Calculated properties

We ran LAK on r²SCAN geometries on an In atom (neighbours O at 2.06, 2.07, 2.17 and 2.21 Å; nearest metal In at 2.93 Å; 1.86 Å from the defect) with the most spin in its sphere at an O vacancy (charge +1; the missing O was bonded to 2 In and 1 Zn; nearest metals In at 1.9 Å, In at 1.9 Å, Zn at 2.9 Å, Zn at 3.4 Å and Ga at 3.6 Å) in a-InGaZnO4 (remark: a learned potential made the glass; this form is never the stable one in HSE06) and found that its s-orbital spin population in the atom's PAW sphere is 0.079 electrons, its p-orbital spin population in the atom's PAW sphere is 0.086 electrons and its d-orbital spin population in the atom's PAW sphere is 0.012 electrons.
When a Zn atom (neighbours O at 1.94, 1.95 and 1.99 Å; nearest metal Ga at 2.94 Å; 1.75 Å from the defect) with the most spin in its sphere at an O vacancy (charge +1; the missing O was bonded to 1 In and 2 Zn; nearest metals Zn at 1.7 Å, Zn at 2.2 Å, In at 2.2 Å, Zn at 2.8 Å and In at 3.2 Å) in amorphous 1:1:2 indium-gallium-zinc oxide is calculated with LAK on r²SCAN geometries (remark: a learned potential made the glass; it may ionize in a larger cell; this form is never the stable one in HSE06), the s-orbital spin population in the atom's PAW sphere is 0.068 electrons, the p-orbital spin population in the atom's PAW sphere is 0.051 electrons and the d-orbital spin population in the atom's PAW sphere is 0.000 electrons.
We ran HSE06 on r²SCAN geometries on a Zn atom (neighbours O at 1.96, 2.00, 2.04 and 2.06 Å; nearest metal In at 2.77 Å; 1.62 Å from the defect) at an O vacancy (charge +1; the missing O was bonded to 2 In, 1 Ga and 1 Zn; nearest metals Zn at 1.6 Å, In at 1.9 Å, In at 2.4 Å, Ga at 2.6 Å and Ga at 3.7 Å) in amorphous 2:3:1 indium-gallium-zinc oxide (remark: a learned potential made the glass; it may ionize in a larger cell; this form is never the stable one in HSE06) and found that its s-orbital spin population in the atom's PAW sphere is 0.011 electrons, its p-orbital spin population in the atom's PAW sphere is 0.010 electrons and its d-orbital spin population in the atom's PAW sphere is 0.012 electrons.
We ran r2SCAN on a Zn atom (neighbours O at 1.94, 2.01, 2.05 and 2.11 Å; H at 1.73 Å; nearest metal Zn at 2.84 Å; 1.73 Å from the defect) at interstitial H (charge 0; as H on metal; nearest metals Zn at 1.7 Å, Zn at 1.8 Å, Zn at 3.0 Å, Zn at 3.2 Å and Zn at 3.3 Å) in a-Ga-Zn-O (cation ratio Ga:Zn = 1:5) (remark: a learned potential made the glass; this form is never the stable one in HSE06) and found that its s-orbital spin population in the atom's PAW sphere is -0.006 electrons, its p-orbital spin population in the atom's PAW sphere is 0.002 electrons and its d-orbital spin population in the atom's PAW sphere is 0.081 electrons.
We ran HSE06 on r²SCAN geometries on an H atom (neighbours Zn at 1.72 Å (which has 4 O); nearest O at 2.29 and 2.31 Å) with the most spin in its sphere at interstitial H (charge 0; as H on metal; nearest metals Zn at 1.7 Å, Ga at 2.3 Å, Ga at 2.6 Å, Ga at 2.9 Å and Ga at 3.0 Å) in amorphous 1:2:1 indium-gallium-zinc oxide (remark: a learned potential made the glass; this form is never the stable one in HSE06) and found that its s-orbital spin population in the atom's PAW sphere is 0.284 electrons.
We ran HSE06 on r²SCAN geometries on a Ga atom (neighbours O at 1.86, 1.87, 1.97 and 2.01 Å; H at 1.69 Å; nearest metal Ga at 2.94 Å; 1.69 Å from the defect) at an O vacancy holding one H (charge 0; as H on metal; the missing O was bonded to 3 Ga; nearest metals Ga at 1.6 Å, Ga at 2.0 Å, Ga at 2.1 Å, Ga at 3.3 Å and Ga at 3.4 Å) in a-Ga2O3 (remark: a learned potential made the glass; this form is never the stable one in HSE06) and found that its s-orbital spin population in the atom's PAW sphere is 0.039 electrons, its p-orbital spin population in the atom's PAW sphere is 0.044 electrons and its d-orbital spin population in the atom's PAW sphere is 0.008 electrons.
We ran LAK on r²SCAN geometries on an In atom (neighbours O at 2.11, 2.12, 2.15, 2.21, 2.25 and 2.39 Å; nearest metal Zn at 2.93 Å; 5.15 Å from the defect) at an O vacancy (charge +1; the missing O was bonded to 1 In, 1 Ga and 2 Zn; nearest metals Ga at 1.8 Å, Zn at 2.2 Å, Zn at 2.3 Å, In at 2.5 Å and Zn at 3.5 Å) in amorphous 2:1:3 indium-gallium-zinc oxide (remark: a learned potential made the glass; this form is never the stable one in HSE06) and found that its s-orbital spin population in the atom's PAW sphere is 0.001 electrons, its p-orbital spin population in the atom's PAW sphere is 0.001 electrons and its d-orbital spin population in the atom's PAW sphere is 0.001 electrons.
When a Zn atom (neighbours O at 1.89, 2.01, 2.07 and 2.14 Å; nearest metal Zn at 2.79 Å; 2.21 Å from the defect) at an O vacancy (charge +1; the missing O was bonded to 2 Ga and 1 Zn; nearest metals Ga at 1.7 Å, Ga at 1.7 Å, Zn at 2.2 Å, Zn at 2.7 Å and Zn at 3.6 Å) in amorphous Ga-Zn oxide (Ga:Zn = 1:2) is calculated with HSE06 on r²SCAN geometries (remark: a learned potential made the glass; this form is never the stable one in HSE06), the s-orbital spin population in the atom's PAW sphere is -0.001 electrons, the p-orbital spin population in the atom's PAW sphere is 0.003 electrons and the d-orbital spin population in the atom's PAW sphere is 0.006 electrons.
We ran r2SCAN on a Ga atom (neighbours O at 1.80, 1.80 and 1.86 Å; nearest metal Ga at 3.04 Å; 1.74 Å from the defect) at an O vacancy (charge +1; the missing O was bonded to 2 In and 1 Ga; nearest metals Ga at 1.7 Å, In at 2.0 Å, In at 2.1 Å, In at 3.1 Å and Ga at 3.2 Å) in amorphous 4:2:3 indium-gallium-zinc oxide (remark: a learned potential made the glass; this form is never the stable one in HSE06) and found that its s-orbital spin population in the atom's PAW sphere is 0.030 electrons, its p-orbital spin population in the atom's PAW sphere is 0.043 electrons and its d-orbital spin population in the atom's PAW sphere is 0.009 electrons.
When an O atom (neighbours Ga at 1.86 Å (which has 3 O), Zn at 1.89 Å (4 O), In at 2.11 Å (5 O); 2.93 Å from the defect) at an O vacancy (charge +1; the missing O was bonded to 1 Ga and 3 Zn; nearest metals Ga at 1.7 Å, Zn at 2.1 Å, Zn at 2.4 Å, Zn at 2.7 Å and Zn at 3.3 Å) in amorphous 1:3:6 indium-gallium-zinc oxide is calculated with LAK on r²SCAN geometries (remark: a learned potential made the glass; this form is never the stable one in HSE06), the s-orbital spin population in the atom's PAW sphere is 0.007 electrons and the p-orbital spin population in the atom's PAW sphere is 0.038 electrons.
We ran HSE06 on r²SCAN geometries on an In atom (neighbours O at 2.15, 2.18, 2.19, 2.23, 2.29 and 2.45 Å; nearest metal Zn at 3.09 Å; 4.93 Å from the defect) at an O vacancy (charge +1; the missing O was bonded to 3 In; nearest metals In at 1.8 Å, In at 2.0 Å, In at 2.2 Å, In at 3.6 Å and In at 3.6 Å) in a-In-Zn-O (cation ratio In:Zn = 5:1) (remark: a learned potential made the glass; this form is never the stable one in HSE06) and found that its s-orbital spin population in the atom's PAW sphere is 0.001 electrons, its p-orbital spin population in the atom's PAW sphere is 0.001 electrons and its d-orbital spin population in the atom's PAW sphere is 0.001 electrons.
When a Zn atom (neighbours O at 1.89, 2.00, 2.01 and 2.02 Å; nearest metal Zn at 2.82 Å; 2.85 Å from the defect) at interstitial H (charge 0; as H on metal; nearest metals Zn at 1.7 Å, Zn at 1.7 Å, Zn at 2.5 Å, Zn at 2.9 Å and Zn at 3.0 Å) in a-In-Zn-O (cation ratio In:Zn = 1:5) is calculated with HSE06 on r²SCAN geometries (remark: a learned potential made the glass; the structure isn't a minimum in HSE06; this form is never the stable one in HSE06), the s-orbital spin population in the atom's PAW sphere is -0.002 electrons, the p-orbital spin population in the atom's PAW sphere is -0.002 electrons and the d-orbital spin population in the atom's PAW sphere is 0.001 electrons.
We ran LAK on r²SCAN geometries on an O atom (neighbours Ga at 1.86 Å (which has 4 O), Ga at 2.14 Å (5 O), In at 2.25 Å (4 O), In at 2.52 Å (4 O); 2.91 Å from the defect) at an O vacancy (charge +1; the missing O was bonded to 2 In, 1 Ga and 1 Zn; nearest metals In at 2.0 Å, In at 2.0 Å, Ga at 2.2 Å, Zn at 2.5 Å and Zn at 3.6 Å) in amorphous 1:3:2 indium-gallium-zinc oxide (remark: a learned potential made the glass; this form is never the stable one in HSE06) and found that its s-orbital spin population in the atom's PAW sphere is 0.016 electrons and its p-orbital spin population in the atom's PAW sphere is 0.068 electrons.
When an In atom (neighbours O at 2.05, 2.14, 2.26 and 2.33 Å; nearest metal Zn at 2.76 Å; 2.83 Å from the defect) with the most spin in its sphere at an O vacancy holding one H (charge 0; as H on metal; the missing O was bonded to 3 In and 1 Zn; nearest metals Zn at 1.9 Å, In at 2.5 Å, Zn at 2.6 Å, In at 2.6 Å and In at 2.8 Å) in amorphous In-Ga-Zn oxide (In:Ga:Zn = 5:1:6) is calculated with HSE06 on r²SCAN geometries (remark: a learned potential made the glass; the structure isn't a minimum in HSE06; it may ionize in a larger cell; this form is never the stable one in HSE06), the s-orbital spin population in the atom's PAW sphere is 0.118 electrons, the p-orbital spin population in the atom's PAW sphere is 0.041 electrons and the d-orbital spin population in the atom's PAW sphere is 0.007 electrons.
When an In atom (neighbours O at 2.09, 2.14, 2.16, 2.19 and 2.25 Å; nearest metal In at 3.24 Å; 4.52 Å from the defect) at an O vacancy (charge +1; the missing O was bonded to 1 In and 3 Zn; nearest metals In at 2.1 Å, Zn at 2.2 Å, Zn at 2.5 Å, Zn at 2.7 Å and Zn at 3.3 Å) in amorphous 3:1:1 indium-gallium-zinc oxide is calculated with HSE06 on r²SCAN geometries (remark: a learned potential made the glass; it may ionize in a larger cell; this form is never the stable one in HSE06), the s-orbital spin population in the atom's PAW sphere is 0.006 electrons, the p-orbital spin population in the atom's PAW sphere is 0.000 electrons and the d-orbital spin population in the atom's PAW sphere is 0.000 electrons.
When an O atom (neighbours Ga at 1.89 Å (which has 3 O), In at 2.22 Å (5 O), In at 2.27 Å (6 O), In at 2.36 Å (5 O); 2.65 Å from the defect) at an O vacancy (charge +1; the missing O was bonded to 3 In and 1 Ga; nearest metals Ga at 1.8 Å, In at 2.3 Å, In at 2.4 Å, In at 3.2 Å and In at 3.7 Å) in a-In-Ga-O (cation ratio In:Ga = 3:1) is calculated with r2SCAN (remark: a learned potential made the glass; it may ionize in a larger cell; this form is never the stable one in HSE06), the s-orbital spin population in the atom's PAW sphere is 0.009 electrons and the p-orbital spin population in the atom's PAW sphere is 0.054 electrons.
When an In atom (neighbours O at 2.07, 2.08 and 2.09 Å; nearest metal In at 3.20 Å; 1.69 Å from the defect) with the most spin in its sphere at an O vacancy (charge +1; the missing O was bonded to 3 In; nearest metals In at 1.7 Å, In at 2.1 Å, In at 2.7 Å, In at 3.0 Å and In at 3.5 Å) in amorphous 10:1:1 indium-gallium-zinc oxide is calculated with HSE06 on r²SCAN geometries (remark: a learned potential made the glass; the structure isn't a minimum in HSE06; this form is never the stable one in HSE06), the s-orbital spin population in the atom's PAW sphere is 0.109 electrons, the p-orbital spin population in the atom's PAW sphere is 0.086 electrons and the d-orbital spin population in the atom's PAW sphere is 0.007 electrons.
We ran r2SCAN on a Ga atom (neighbours O at 1.82, 1.84, 1.88 and 1.89 Å; nearest metal Zn at 3.06 Å; 4.66 Å from the defect) at an O vacancy (charge +1; the missing O was bonded to 2 Ga and 2 Zn; nearest metals Ga at 1.8 Å, Ga at 2.0 Å, Zn at 2.5 Å, Zn at 2.5 Å and Zn at 2.8 Å) in amorphous Ga-Zn oxide (Ga:Zn = 2:1) (remark: a learned potential made the glass; this form is never the stable one in HSE06) and found that its s-orbital spin population in the atom's PAW sphere is 0.002 electrons, its p-orbital spin population in the atom's PAW sphere is 0.001 electrons and its d-orbital spin population in the atom's PAW sphere is 0.000 electrons.
We ran HSE06 on r²SCAN geometries on an O atom (neighbours Ga at 1.82 Å (which has 3 O), Ga at 1.86 Å (4 O), Ga at 2.35 Å (5 O); 2.84 Å from the defect) at an O vacancy holding one H (charge 0; as H on metal; the missing O was bonded to 3 Ga and 1 Zn; nearest metals Ga at 1.6 Å, Ga at 1.9 Å, Ga at 2.3 Å, Zn at 2.7 Å and Ga at 3.4 Å) in a-Ga-Zn-O (cation ratio Ga:Zn = 5:1) (remark: a learned potential made the glass; this form is never the stable one in HSE06) and found that its s-orbital spin population in the atom's PAW sphere is 0.008 electrons and its p-orbital spin population in the atom's PAW sphere is 0.101 electrons.
When an O atom (neighbours Zn at 2.04 Å (which has 4 O), In at 2.13 Å (4 O), In at 2.22 Å (6 O), In at 2.31 Å (6 O); 2.98 Å from the defect) at an O vacancy (charge +1; the missing O was bonded to 4 In; nearest metals In at 1.9 Å, In at 2.1 Å, In at 2.5 Å, Zn at 2.9 Å and In at 2.9 Å) in amorphous In-Zn oxide (In:Zn = 1:2) is calculated with HSE06 on r²SCAN geometries (remark: a learned potential made the glass; it may ionize in a larger cell; this form is never the stable one in HSE06), the s-orbital spin population in the atom's PAW sphere is 0.008 electrons and the p-orbital spin population in the atom's PAW sphere is 0.066 electrons.
We ran r2SCAN on an O atom (neighbours Zn at 1.96 Å (which has 3 O), In at 2.16 Å (6 O), In at 2.16 Å (5 O), In at 2.31 Å (6 O); 3.15 Å from the defect) at an O vacancy (charge +1; the missing O was bonded to 1 In and 3 Zn; nearest metals Zn at 1.5 Å, Zn at 2.1 Å, In at 2.5 Å, Zn at 3.5 Å and Ga at 3.6 Å) in amorphous 2:1:2 indium-gallium-zinc oxide (remark: a learned potential made the glass; it may ionize in a larger cell; this form is never the stable one in HSE06) and found that its s-orbital spin population in the atom's PAW sphere is 0.003 electrons and its p-orbital spin population in the atom's PAW sphere is 0.028 electrons.
We ran r2SCAN on an In atom (neighbours O at 2.07, 2.10, 2.13 and 2.13 Å; H at 2.27 Å; nearest metal In at 3.22 Å; 2.27 Å from the defect) at interstitial H (charge 0; as H on metal; nearest metals In at 2.3 Å, Ga at 2.3 Å, In at 2.4 Å, Ga at 2.4 Å and Ga at 2.9 Å) in amorphous 2:2:1 indium-gallium-zinc oxide (remark: a learned potential made the glass; this form is never the stable one in HSE06) and found that its s-orbital spin population in the atom's PAW sphere is -0.007 electrons, its p-orbital spin population in the atom's PAW sphere is -0.002 electrons and its d-orbital spin population in the atom's PAW sphere is 0.007 electrons.
We ran HSE06 on r²SCAN geometries on a Ga atom (neighbours O at 1.86, 1.88, 1.94, 1.97 and 2.25 Å; nearest metal Ga at 3.02 Å; 4.72 Å from the defect) at an O vacancy (charge +1; the missing O was bonded to 1 In and 2 Ga; nearest metals Ga at 1.7 Å, In at 1.9 Å, Ga at 2.3 Å, Ga at 3.2 Å and Ga at 3.4 Å) in amorphous In-Ga oxide (In:Ga = 1:5) (remark: a learned potential made the glass; this form is never the stable one in HSE06) and found that its s-orbital spin population in the atom's PAW sphere is 0.003 electrons, its p-orbital spin population in the atom's PAW sphere is 0.003 electrons and its d-orbital spin population in the atom's PAW sphere is 0.001 electrons.
We ran r2SCAN on an H atom (neighbours Zn at 1.71 Å (which has 4 O), In at 2.09 Å (5 O); nearest O at 2.23 and 2.47 Å) with the most spin in its sphere at interstitial H (charge 0; as H on metal; nearest metals Zn at 1.7 Å, In at 2.1 Å, Zn at 2.4 Å, Zn at 2.9 Å and In at 3.0 Å) in a-In-Zn-O (cation ratio In:Zn = 1:1) (remark: a learned potential made the glass; the structure isn't a minimum in HSE06; this form is never the stable one in HSE06) and found that its s-orbital spin population in the atom's PAW sphere is 0.191 electrons.
We ran HSE06 on r²SCAN geometries on an H atom (neighbours Zn at 1.72 Å (which has 5 O), Zn at 1.81 Å (4 O); nearest O at 2.49 and 2.53 Å) with the most spin in its sphere at interstitial H (charge 0; as H on metal; nearest metals Zn at 1.7 Å, Zn at 1.8 Å, Ga at 3.2 Å, Ga at 3.3 Å and Ga at 3.3 Å) in amorphous Ga-Zn oxide (Ga:Zn = 1:1) (remark: a learned potential made the glass; the structure isn't a minimum in HSE06; this form is never the stable one in HSE06) and found that its s-orbital spin population in the atom's PAW sphere is 0.228 electrons.
When a Zn atom (neighbours O at 1.92, 1.94 and 2.03 Å; nearest metal Zn at 2.84 Å; 1.9 Å from the defect) at an O vacancy (charge +1; the missing O was bonded to 4 Zn; nearest metals Zn at 1.9 Å, Zn at 2.1 Å, Zn at 2.3 Å, Zn at 3.1 Å and In at 3.5 Å) in amorphous 1:1:4 indium-gallium-zinc oxide is calculated with LAK on r²SCAN geometries (remark: a learned potential made the glass; this form is never the stable one in HSE06), the s-orbital spin population in the atom's PAW sphere is 0.036 electrons, the p-orbital spin population in the atom's PAW sphere is 0.038 electrons and the d-orbital spin population in the atom's PAW sphere is 0.009 electrons.
When an In atom (neighbours O at 2.13, 2.16, 2.22, 2.24, 2.25, 2.28 and 2.45 Å; nearest metal Ga at 3.00 Å; 3.58 Å from the defect) at an O vacancy holding one H (charge 0; as H on metal; the missing O was bonded to 3 In and 1 Ga; nearest metals In at 1.8 Å, In at 2.4 Å, Ga at 2.5 Å, In at 3.5 Å and In at 3.6 Å) in amorphous 2:1:1 indium-gallium-zinc oxide is calculated with HSE06 on r²SCAN geometries (remark: a learned potential made the glass; this form is never the stable one in HSE06), the s-orbital spin population in the atom's PAW sphere is 0.003 electrons, the p-orbital spin population in the atom's PAW sphere is 0.002 electrons and the d-orbital spin population in the atom's PAW sphere is 0.001 electrons.
When an In atom (neighbours O at 2.11, 2.12, 2.16, 2.19, 2.19 and 2.32 Å; nearest metal Zn at 2.97 Å; 3.42 Å from the defect) at interstitial H (charge 0; as H on metal; nearest metals Zn at 1.7 Å, In at 2.1 Å, Zn at 3.0 Å, Zn at 3.3 Å and In at 3.4 Å) in a-In-Zn-O (cation ratio In:Zn = 2:1) is calculated with LAK on r²SCAN geometries (remark: a learned potential made the glass; the structure isn't a minimum in HSE06; this form is never the stable one in HSE06), the s-orbital spin population in the atom's PAW sphere is -0.002 electrons, the p-orbital spin population in the atom's PAW sphere is -0.002 electrons and the d-orbital spin population in the atom's PAW sphere is 0.000 electrons.
When an In atom (neighbours O at 2.09, 2.09, 2.13, 2.13 and 2.38 Å; nearest metal Ga at 3.03 Å; 2.26 Å from the defect) at an O vacancy (charge +1; the missing O was bonded to 3 In and 1 Ga; nearest metals In at 1.9 Å, In at 2.3 Å, In at 2.5 Å, Ga at 2.8 Å and In at 3.8 Å) in amorphous 3:2:1 indium-gallium-zinc oxide is calculated with r2SCAN (remark: a learned potential made the glass; it may ionize in a larger cell; this form is never the stable one in HSE06), the s-orbital spin population in the atom's PAW sphere is 0.019 electrons, the p-orbital spin population in the atom's PAW sphere is 0.010 electrons and the d-orbital spin population in the atom's PAW sphere is 0.006 electrons.
We ran LAK on r²SCAN geometries on a Ga atom (neighbours O at 1.78, 1.79 and 1.90 Å; nearest metal In at 2.93 Å; 1.79 Å from the defect) at an O vacancy (charge +1; the missing O was bonded to 1 In and 2 Ga; nearest metals In at 1.5 Å, Ga at 1.8 Å, Ga at 3.5 Å, Ga at 3.5 Å and In at 3.5 Å) in a-In-Ga-O (cation ratio In:Ga = 1:1) (remark: a learned potential made the glass; this form is never the stable one in HSE06) and found that its s-orbital spin population in the atom's PAW sphere is 0.028 electrons, its p-orbital spin population in the atom's PAW sphere is 0.060 electrons and its d-orbital spin population in the atom's PAW sphere is 0.016 electrons.
We ran r2SCAN on an In atom (neighbours O at 2.05, 2.12, 2.13, 2.13 and 2.32 Å; nearest metal In at 3.35 Å; 3.89 Å from the defect) at an O vacancy holding one H (charge 0; as H on metal; the missing O was bonded to 3 In and 1 Ga; nearest metals Ga at 1.8 Å, In at 2.2 Å, In at 2.4 Å, In at 2.8 Å and Ga at 3.0 Å) in a-In-Ga-O (cation ratio In:Ga = 1:2) (remark: a learned potential made the glass; this form is never the stable one in HSE06) and found that its s-orbital spin population in the atom's PAW sphere is 0.003 electrons, its p-orbital spin population in the atom's PAW sphere is 0.002 electrons and its d-orbital spin population in the atom's PAW sphere is 0.000 electrons.
When an In atom (neighbours O at 2.09, 2.09, 2.10 and 2.14 Å; nearest metal In at 3.01 Å; 2.12 Å from the defect) at an O vacancy (charge +1; the missing O was bonded to 4 In; nearest metals In at 1.9 Å, In at 2.1 Å, In at 2.1 Å, In at 2.5 Å and Zn at 3.2 Å) in amorphous In-Ga-Zn oxide (In:Ga:Zn = 5:1:3) is calculated with r2SCAN (remark: a learned potential made the glass; the structure isn't a minimum in HSE06; it may ionize in a larger cell; this form is never the stable one in HSE06), the s-orbital spin population in the atom's PAW sphere is 0.019 electrons, the p-orbital spin population in the atom's PAW sphere is 0.022 electrons and the d-orbital spin population in the atom's PAW sphere is 0.010 electrons.